Relaxed structures from a DFT study of MeOH adsorbed on α-cristobalite SiO2(101) with 4.9 Si-H per nm²

They can include metastable forms and reference structures, such as a clean host or a free molecule. Learned potentials proposed many of the starting structures, and made any amorphous part.

A slab (CH20O57Si32), relaxed in r2SCAN+rVV10 with the first 40 atoms held:
110
Lattice="12.8567 0 0 -2.0524 12.6918 0 0 0 25" pbc="T T F"
H 7.08 2.814 5
H 3.353 5.987 5
H -0.375 9.16 5
H 8.755 12.333 5
H 1.73 0.184 5.474
H 10.859 3.357 5.474
H 7.132 6.53 5.474
H 3.405 9.703 5.474
O 5.86 1.102 6.332
O 2.133 4.275 6.332
O 11.262 7.448 6.332
O 7.535 10.621 6.332
Si 6.589 2.542 6.355
Si 2.862 5.715 6.355
Si -0.866 8.888 6.355
Si 8.264 12.061 6.355
Si 2.254 0.294 6.843
O 9.267 0.518 6.773
Si 11.383 3.467 6.843
O 5.539 3.691 6.773
Si 7.656 6.64 6.843
O 1.812 6.864 6.773
Si 3.929 9.813 6.843
O 10.941 10.037 6.773
O 0 2.816 6.898
O 9.129 5.989 6.898
O 5.402 9.162 6.898
O 1.675 12.335 6.898
Si 5.232 0.017 7.345
O 2.383 1.84 7.29
Si 1.505 3.19 7.345
O 11.512 5.013 7.29
Si 10.634 6.363 7.345
O 7.785 8.186 7.29
Si 6.907 9.536 7.345
O 4.058 11.358 7.29
O 7.806 2.577 7.414
O 4.078 5.75 7.414
O 0.351 8.923 7.414
O 9.48 12.096 7.414
Si 9.104 1.719 7.845
Si 5.377 4.892 7.846
Si 1.648 8.066 7.842
Si 10.778 11.238 7.845
O 10.408 2.673 7.865
O 6.681 5.846 7.864
O 2.954 9.018 7.866
O -0.774 12.192 7.865
O 5.258 0.643 8.836
O 1.542 3.814 8.836
O 10.672 6.995 8.833
O 6.94 10.157 8.837
O 8.907 1.122 9.329
O 5.175 4.297 9.329
O 1.434 7.476 9.329
O 10.576 10.642 9.331
Si 4.714 0.345 10.326
O 0.291 2.077 10.342
Si 1.015 3.519 10.33
O 9.437 5.253 10.339
Si 10.144 6.703 10.327
O 5.687 8.409 10.331
Si 6.4 9.856 10.328
O 1.94 11.588 10.316
Si 9.53 1.256 10.814
O 3.649 1.473 10.768
O 7.294 3.781 10.838
Si 5.811 4.42 10.811
O -0.05 4.655 10.761
O 3.554 6.958 10.834
Si 2.083 7.61 10.8
O 9.086 7.837 10.767
Si -1.658 10.777 10.816
O 5.343 10.999 10.758
O 11.005 0.6 10.869
O -0.188 10.111 10.872
Si 12.507 0.978 11.345
O 9.677 2.802 11.266
Si 8.787 4.153 11.336
O 5.94 5.964 11.269
O 2.202 9.147 11.277
Si 1.313 10.501 11.338
O -1.51 12.322 11.265
O 5.934 0.378 11.387
O 2.24 3.585 11.387
O 11.377 6.759 11.377
Si 5.052 7.313 11.351
O 7.618 9.907 11.391
O 8.551 0.47 11.827
Si 3.528 2.694 11.84
O 4.869 3.588 11.813
Si -0.202 5.872 11.821
O 1.143 6.782 11.831
Si 8.917 9.048 11.836
O 10.227 9.998 11.84
Si 5.187 12.214 11.825
H 12.518 1.493 12.723
H 8.789 4.667 12.714
H 5.065 7.862 12.712
H 1.333 11.028 12.711
H 2.733 5.59 12.84
H 3.318 2.178 13.195
H -0.395 5.364 13.184
H 8.725 8.528 13.193
H 4.998 11.697 13.184
O 3.397 5.579 13.539
H 2.875 7.508 14.16
C 2.97 6.486 14.544
H 2.014 6.187 14.985
H 3.731 6.478 15.323

A slab (CH20O57Si32), relaxed in r2SCAN+rVV10 with the first 40 atoms held:
110
Lattice="12.8567 0 0 -2.0524 12.6918 0 0 0 25" pbc="T T F"
H 7.08 2.814 5
H 3.353 5.987 5
H -0.375 9.16 5
H 8.755 12.333 5
H 1.73 0.184 5.474
H 10.859 3.357 5.474
H 7.132 6.53 5.474
H 3.405 9.703 5.474
O 5.86 1.102 6.332
O 2.133 4.275 6.332
O 11.262 7.448 6.332
O 7.535 10.621 6.332
Si 6.589 2.542 6.355
Si 2.862 5.715 6.355
Si -0.866 8.888 6.355
Si 8.264 12.061 6.355
Si 2.254 0.294 6.843
O 9.267 0.518 6.773
Si 11.383 3.467 6.843
O 5.539 3.691 6.773
Si 7.656 6.64 6.843
O 1.812 6.864 6.773
Si 3.929 9.813 6.843
O 10.941 10.037 6.773
O 0 2.816 6.898
O 9.129 5.989 6.898
O 5.402 9.162 6.898
O 1.675 12.335 6.898
Si 5.232 0.017 7.345
O 2.383 1.84 7.29
Si 1.505 3.19 7.345
O 11.512 5.013 7.29
Si 10.634 6.363 7.345
O 7.785 8.186 7.29
Si 6.907 9.536 7.345
O 4.058 11.358 7.29
O 7.806 2.577 7.414
O 4.078 5.75 7.414
O 0.351 8.923 7.414
O 9.48 12.096 7.414
Si 9.103 1.72 7.842
Si 5.376 4.892 7.845
Si 1.649 8.065 7.845
Si 10.779 11.238 7.846
O 10.408 2.672 7.867
O 6.68 5.846 7.865
O 2.954 9.019 7.865
O -0.773 12.191 7.864
O 5.27 0.649 8.833
O 1.538 3.811 8.837
O 10.659 6.989 8.836
O 6.944 10.16 8.836
O 8.889 1.129 9.329
O 5.174 4.296 9.331
O 1.452 7.469 9.329
O 10.577 10.644 9.329
Si 4.741 0.357 10.327
O 0.283 2.064 10.332
Si 0.997 3.511 10.328
O 9.393 5.243 10.316
Si 10.115 6.691 10.326
O 5.692 8.423 10.341
Si 6.416 9.865 10.33
O 1.98 11.599 10.338
O 11.007 0.611 10.836
Si 9.536 1.264 10.8
O 3.683 1.492 10.765
Si 5.796 4.431 10.817
O -0.059 4.654 10.757
Si 2.075 7.602 10.814
O 9.05 7.82 10.768
O -0.161 10.127 10.839
Si -1.644 10.766 10.811
O 5.351 11.002 10.76
O 7.266 3.765 10.873
O 3.549 6.946 10.869
O 9.657 2.802 11.276
Si 8.767 4.155 11.338
O 5.944 5.977 11.265
Si 5.051 7.324 11.345
O 2.222 9.148 11.265
Si 1.332 10.499 11.336
O -1.515 12.31 11.269
O 5.973 0.412 11.377
Si 12.506 0.968 11.351
O 2.214 3.561 11.392
O 11.335 6.724 11.387
O 7.641 9.931 11.388
O 8.596 0.437 11.831
Si 3.515 2.703 11.835
O 4.824 3.653 11.84
Si -0.216 5.869 11.824
O 1.096 6.817 11.827
Si 8.929 9.04 11.841
O 10.27 9.935 11.813
Si 5.199 12.218 11.821
H 12.518 1.515 12.713
H 8.787 4.682 12.711
H 5.063 7.84 12.723
H 1.335 11.014 12.714
H 8.135 11.933 12.837
H 3.323 2.181 13.192
H -0.404 5.352 13.184
H 8.719 8.524 13.194
H 5.007 11.71 13.184
O 8.793 11.92 13.54
H 10.318 1.158 14.159
C 10.411 0.135 14.543
H 7.4 12.527 14.978
H 11.167 0.128 15.327

A slab (CH20O57Si32), relaxed in r2SCAN+rVV10 with the first 40 atoms held:
110
Lattice="12.8567 0 0 -2.0524 12.6918 0 0 0 25" pbc="T T F"
H 7.08 2.814 5
H 3.353 5.987 5
H -0.375 9.16 5
H 8.755 12.333 5
H 1.73 0.184 5.474
H 10.859 3.357 5.474
H 7.132 6.53 5.474
H 3.405 9.703 5.474
O 5.86 1.102 6.332
O 2.133 4.275 6.332
O 11.262 7.448 6.332
O 7.535 10.621 6.332
Si 6.589 2.542 6.355
Si 2.862 5.715 6.355
Si -0.866 8.888 6.355
Si 8.264 12.061 6.355
Si 2.254 0.294 6.843
O 9.267 0.518 6.773
Si 11.383 3.467 6.843
O 5.539 3.691 6.773
Si 7.656 6.64 6.843
O 1.812 6.864 6.773
Si 3.929 9.813 6.843
O 10.941 10.037 6.773
O 0 2.816 6.898
O 9.129 5.989 6.898
O 5.402 9.162 6.898
O 1.675 12.335 6.898
Si 5.232 0.017 7.345
O 2.383 1.84 7.29
Si 1.505 3.19 7.345
O 11.512 5.013 7.29
Si 10.634 6.363 7.345
O 7.785 8.186 7.29
Si 6.907 9.536 7.345
O 4.058 11.358 7.29
O 7.806 2.577 7.414
O 4.078 5.75 7.414
O 0.351 8.923 7.414
O 9.48 12.096 7.414
Si 9.104 1.719 7.845
Si 5.376 4.892 7.844
Si 1.65 8.065 7.844
Si 10.778 11.238 7.845
O 10.407 2.674 7.865
O 6.68 5.846 7.865
O 2.954 9.019 7.866
O -0.774 12.191 7.865
O 5.257 0.64 8.837
O 1.531 3.823 8.83
O 10.668 6.992 8.834
O 6.945 10.166 8.834
O 8.901 1.124 9.329
O 5.172 4.303 9.33
O 1.457 7.469 9.334
O 10.574 10.643 9.329
Si 4.699 0.377 10.329
O 0.235 2.098 10.314
Si 0.981 3.531 10.317
O 9.394 5.272 10.337
Si 10.124 6.712 10.325
O 5.635 8.442 10.294
Si 6.38 9.879 10.315
O 1.901 11.631 10.337
O -0.068 4.686 10.738
O 9.072 7.861 10.746
O 5.333 11.031 10.737
Si 9.514 1.267 10.818
O 3.669 1.54 10.751
Si 5.791 4.441 10.816
Si 2.062 7.622 10.822
Si -1.674 10.794 10.819
O 10.983 0.602 10.889
O 7.266 3.788 10.873
O 3.531 6.956 10.932
O -0.208 10.123 10.895
O -1.522 12.344 11.25
Si 12.489 0.997 11.338
O 9.661 2.817 11.255
Si 8.77 4.165 11.342
O 5.936 5.995 11.253
Si 5.053 7.348 11.336
O 2.192 9.171 11.259
Si 1.296 10.521 11.348
O 5.916 0.395 11.395
O 2.193 3.574 11.378
O 11.343 6.762 11.388
O 7.578 9.897 11.4
O 8.529 0.493 11.834
O 4.821 3.667 11.839
Si -0.227 5.88 11.826
O 1.103 6.815 11.846
Si 8.898 9.06 11.829
O 10.192 10.029 11.836
Si 5.17 12.231 11.822
Si 3.497 2.733 11.857
H 12.521 1.518 12.713
H 8.789 4.677 12.721
H 5.113 7.888 12.703
H 1.327 11.027 12.728
H 2.625 5.493 13.051
H 3.313 2.148 13.184
H -0.422 5.352 13.179
H 8.718 8.526 13.182
H 4.987 11.693 13.174
O 2.859 4.894 13.768
H 4.847 5.514 13.958
C 3.909 5.477 14.525
H 3.656 6.485 14.866
H 4.061 4.843 15.397
